With PET-OMAD-S (machine-learned potential), we obtain for Y2NBi (P4/nmm) a bulk modulus of 77 GPa.
With SevenNet-l3i5 (machine-learned potential), we obtain for Hf2VRu (No. 123) (remark: not the ground state) a bulk modulus of 165 GPa.